Calculated properties

r²SCAN run on Zr₂CrFe₃ (P6₃/mmc) finished: Fe–Fe nearest-neighbor distance = 2.47 Å, first-neighbor distance r(Cr–Fe) = 2.54 Å, first-neighbor distance r(Zr–Cr) = 2.94 Å
r2SCAN+rVV10 run on NaLaIn₂Br₆ (R3) finished: first-neighbor distance r(Na–Br) = 2.89 Å, first-neighbor distance r(La–Br) = 2.92 Å, first-neighbor distance r(In–Br) = 3.30 Å
r²SCAN run on Sr2MgCu3Ge4 (P-4m2) finished: first-neighbor distance r(Cu–Ge) = 2.47 Å, first-neighbor distance r(Mg–Ge) = 2.63 Å, first-neighbor distance r(Sr–Ge) = 3.26 Å
r2SCAN+rVV10 run on Tl₂SnI₄ (Cmmm) finished: first-neighbor distance r(Sn–I) = 3.21 Å, first-neighbor distance r(Tl–I) = 3.44 Å
r²SCAN run on Mg₄PdAu₃ (R3̄m) finished: first-neighbor distance r(Mg–Au) = 2.74 Å, first-neighbor distance r(Mg–Pd) = 2.80 Å
r²SCAN run on Sr2Cu4GeAs3 (P-4m2) finished: first-neighbor distance r(Cu–As) = 2.46 Å, first-neighbor distance r(Cu–Ge) = 2.51 Å, first-neighbor distance r(Sr–As) = 3.21 Å
r2SCAN+rVV10 run on BaNiUSe₃ (Cmcm) finished: first-neighbor distance r(Ni–Se) = 2.41 Å, first-neighbor distance r(U–Se) = 2.79 Å, first-neighbor distance r(Ba–Se) = 3.21 Å
r²SCAN run on ZrCo₂Al₅ (I4/mmm) finished: first-neighbor distance r(Co–Al) = 2.38 Å, first-neighbor distance r(Zr–Al) = 2.80 Å